HSE06 gives rhombohedral ordered Lu<sub>2</sub>Sn<sub>0.5</sub>Ge<sub>1.5</sub>O<sub>7</sub> [R-3m, No. 166] (remark: doubtful: it includes the strain energy of another functional's geometry) a mixing enthalpy with respect to Fd-3m Lu<sub>2</sub>Sn<sub>2</sub>O<sub>7</sub> and Fd-3m Lu<sub>2</sub>Ge<sub>2</sub>O<sub>7</sub> of 2.924 meV per atom.